Simulation summary

Q: What does ωB97M-V//ωB97X-D3(BJ) give for gaseous Ir(thd) (name: (2,2,6,6-tetramethyl-3,5-heptanedionato)iridium) (remark: not checked against measurements; a ground state's spin is unsure; spin-contaminated; lacks the spin-orbit correction)?
A: The VDE of the anion is 1.00 eV.

Task: estimate the B2GP-PLYP-D3(BJ)//ωB97X-D3(BJ) result for gaseous SiHMeCl2 (name: dichloro(methyl)silane) (remark: not checked against measurements; the ion is at best metastable).
Answer: VDE of the anion 2.30 eV

Q: What does B2GP-PLYP-D3(BJ)//ωB97X-D3(BJ) give for gaseous TaOBr (name: bromooxotantalum) (remark: not checked against measurements)?
A: The VDE of the anion is 1.93 eV.

Task: estimate the r²SCAN-D4//ωB97X-D3(BJ) result for gaseous Si2H4 (name: disilene) (remark: not checked against measurements).
Answer: VDE of the anion 1.74 eV

Q: What does B2GP-PLYP-D3(BJ)//ωB97X-D3(BJ) give for gaseous Ru(EtCp)(CO) (name: carbonyl(ethylcyclopentadienyl)ruthenium) (remark: not checked against measurements; spin-contaminated)?
A: The VDE of the anion is 1.55 eV.

Q: What does ωB97M-V//ωB97X-D3(BJ) give for gaseous ReBr (name: rhenium monobromide) (remark: not checked against measurements)?
A: The VDE of the anion is 2.11 eV.

Q: What does PBE0-D3(BJ)//ωB97X-D3(BJ) give for gaseous CoCl2(NH2) (name: amidodichlorocobalt) (remark: not checked against measurements; not a one-electron transition, so may not be a spectrum's first strong band)?
A: The VDE of the anion is 3.63 eV.

Q: What does PBE0-D3(BJ)//ωB97X-D3(BJ) give for gaseous CHFClI (name: chlorofluoroiodomethane) (remark: not checked against measurements; not a one-electron transition, so may not be a spectrum's first strong band)?
A: The VDE of the anion (dissociated into weakly bound fragments) is 3.34 eV.